[r2SCAN+U] Sn2CeNaBr8 [P2/m]: depth of the other spin channel's band edge below the valence band maximum = 0.16 eV, opposite-spin CBM relative to the overall CBM = 0.72 eV
[r2SCAN+U] MnNaCs2F6 [C2/m]: depth of the other spin channel's band edge below the valence band maximum = 2.06 eV, opposite-spin CBM relative to the overall CBM = 2.09 eV
[r2SCAN+U] MgCo2V2O8 [Pm]: depth of the other spin channel's band edge below the valence band maximum = 0.09 eV, opposite-spin CBM relative to the overall CBM = 0.02 eV
[r2SCAN+rVV10] C8H20Cl4CuN2O4 [P21/c]: depth of the other spin channel's band edge below the valence band maximum = 0.45 eV, opposite-spin CBM relative to the overall CBM = 2.51 eV
[r2SCAN+rVV10] Y3CeK4Te8 [R-3m]: depth of the other spin channel's band edge below the valence band maximum = 0.71 eV, opposite-spin CBM relative to the overall CBM = 0.04 eV
[r2SCAN+U] PuCrGa2O8 [Cmmm]: depth of the other spin channel's band edge below the valence band maximum = 0.66 eV, opposite-spin CBM relative to the overall CBM = 1.39 eV
[r2SCAN+U] BaPuP2O8 [C2/m]: depth of the other spin channel's band edge below the valence band maximum = 0.34 eV, opposite-spin CBM relative to the overall CBM = 0.94 eV
[r2SCAN] AlRhVHf [F-43m]: depth of the other spin channel's band edge below the valence band maximum = 0.44 eV, opposite-spin CBM relative to the overall CBM = 0.24 eV
[r2SCAN+U] K3NpTi2O8 [P-3m1]: depth of the other spin channel's band edge below the valence band maximum = 1.04 eV, opposite-spin CBM relative to the overall CBM = 0.71 eV
[r2SCAN+U] CeB2O4Cl [P-1]: depth of the other spin channel's band edge below the valence band maximum = 1.93 eV, opposite-spin CBM relative to the overall CBM = 0.85 eV
[r2SCAN+U] Rb2Mn(SO4)2·6H2O [P21/c]: depth of the other spin channel's band edge below the valence band maximum = 1.48 eV, opposite-spin CBM relative to the overall CBM = 0.13 eV
[r2SCAN] AuIrF6 [P-1]: depth of the other spin channel's band edge below the valence band maximum = 0.10 eV, opposite-spin CBM relative to the overall CBM = 1.87 eV
[r2SCAN+U] Ba3Pu2MoO9 [Pc]: depth of the other spin channel's band edge below the valence band maximum = 0.45 eV, opposite-spin CBM relative to the overall CBM = 0.11 eV
[r2SCAN+U] PuCaLi2Cl8 [P-1]: depth of the other spin channel's band edge below the valence band maximum = 0.04 eV, opposite-spin CBM relative to the overall CBM = 1.05 eV
[r2SCAN+U] VKCs2F6 [R-3m]: depth of the other spin channel's band edge below the valence band maximum = 3.51 eV, opposite-spin CBM relative to the overall CBM = 1.22 eV
[r2SCAN+U] FeAmTeO6 [P-31c]: depth of the other spin channel's band edge below the valence band maximum = 1.37 eV, opposite-spin CBM relative to the overall CBM = 1.60 eV
[r2SCAN+U+rVV10] VNaCl4 [C2/c]: depth of the other spin channel's band edge below the valence band maximum = 0.81 eV, opposite-spin CBM relative to the overall CBM = 1.20 eV
[r2SCAN+U] NpCl4 [I41/amd]: depth of the other spin channel's band edge below the valence band maximum = 0.11 eV, opposite-spin CBM relative to the overall CBM = 0.94 eV
[r2SCAN+U] LaCrTaO6 [P-31c]: depth of the other spin channel's band edge below the valence band maximum = 0.81 eV, opposite-spin CBM relative to the overall CBM = 1.69 eV
[r2SCAN+U] CrNa3Cl6 [P-31c]: depth of the other spin channel's band edge below the valence band maximum = 0.19 eV, opposite-spin CBM relative to the overall CBM = 1.37 eV
[r2SCAN+U] CoNa2GeO4 [Pc]: depth of the other spin channel's band edge below the valence band maximum = 0.61 eV, opposite-spin CBM relative to the overall CBM = 0.21 eV
[r2SCAN] SnAg2F7 [C2/c]: depth of the other spin channel's band edge below the valence band maximum = 0.23 eV, opposite-spin CBM relative to the overall CBM = 2.11 eV
[r2SCAN] NiPm6Si2S14 [P3]: depth of the other spin channel's band edge below the valence band maximum = 0.18 eV, opposite-spin CBM relative to the overall CBM = 0.39 eV
[r2SCAN] Na2OsO7 [P21]: depth of the other spin channel's band edge below the valence band maximum = 0.00 eV, opposite-spin CBM relative to the overall CBM = 0.18 eV
[r2SCAN+U] NpScKCl6 [C2/c]: depth of the other spin channel's band edge below the valence band maximum = 4.51 eV, opposite-spin CBM relative to the overall CBM = 0.48 eV
[r2SCAN+U] FeS2O8 [R3]: depth of the other spin channel's band edge below the valence band maximum = 0.20 eV, opposite-spin CBM relative to the overall CBM = 2.12 eV
[r2SCAN] OsRaF6 [R-3m]: depth of the other spin channel's band edge below the valence band maximum = 0.66 eV, opposite-spin CBM relative to the overall CBM = 2.29 eV
[r2SCAN] PaBa3F10 [Cmcm]: depth of the other spin channel's band edge below the valence band maximum = 5.35 eV, opposite-spin CBM relative to the overall CBM = 0.62 eV
[r2SCAN+U+rVV10] Fe2SrTlBr8 [P1]: depth of the other spin channel's band edge below the valence band maximum = 0.58 eV, opposite-spin CBM relative to the overall CBM = 1.94 eV
[r2SCAN+U] V9O17 [P-1]: depth of the other spin channel's band edge below the valence band maximum = 1.75 eV, opposite-spin CBM relative to the overall CBM = 1.04 eV
[r2SCAN+rVV10] Lu6CoBr10 [P-1]: depth of the other spin channel's band edge below the valence band maximum = 0.11 eV, opposite-spin CBM relative to the overall CBM = 0.99 eV
[r2SCAN+U+rVV10] VCs2I2Cl4 [Immm]: depth of the other spin channel's band edge below the valence band maximum = 0.00 eV, opposite-spin CBM relative to the overall CBM = 0.93 eV